First-principles data

MACE-MPA-0 (machine-learned potential) predicts that TiTa3Si2C6 [P3m1] has a bulk modulus K of 162 GPa. r2SCAN meta-GGA gives Cd₂STe₃Zn₂ [No. 160] a bulk modulus K of 47 GPa. MACE-MPA-0 (machine-learned potential) gives N₃NbTiV [No. 156] a bulk modulus K of 263 GPa. DFT (PBEsol) gives AgLi₂Sr [No. 63] a bulk modulus K of 22 GPa. MACE-MPA-0 (machine-learned potential) gives BaCa₂Cu₂In₂ [No. 166] (remark: doubtful: it relaxed to a cell whose proportions differ from the given one's by over 8%) a bulk modulus K of 32 GPa. DFT (PBEsol) gives Ca2AlNbO6 [Fm-3m] a bulk modulus K of 186 GPa. HSE06 hybrid DFT gives GaO [No. 44] a bulk modulus K of 88 GPa. PET-MAD-S 1.6 (machine-learned potential) gives F₆ITl [No. 166] a bulk modulus K of 18 GPa. DFT (PBEsol) predicts that MgNa₂Se₄Si [No. 121] has a bulk modulus K of 33 GPa. MACE-MPA-0 (machine-learned potential) gives OSb₃Te₃ [No. 176] a bulk modulus K of 36 GPa. MACE-MPA-0 (machine-learned potential) gives O₉P₂Pt₄ [No. 62] (remark: doubtful: the cell is unstable against strain in DFT) a bulk modulus K of 71 GPa. r2SCAN meta-GGA predicts that FeIr₄La₂Si₃ [No. 115] (remark: not the ground state) has a bulk modulus K of 172 GPa. DFT (PBEsol) predicts that MgMoN2 [R-3m] (on the lattice of MgTiN2) has a bulk modulus K of 250 GPa. SevenNet-0 (machine-learned potential) predicts that AsC₂CdZr₄ [No. 187] has a bulk modulus K of 130 GPa. r2SCAN meta-GGA gives CsTlIn2Cl4 [P2/m] (on the lattice of RbTlIn2Cl4) a bulk modulus K of 25 GPa. HSE06 hybrid DFT predicts that PdV₄ [No. 69] (at 12 GPa) has a bulk modulus K of 252 GPa.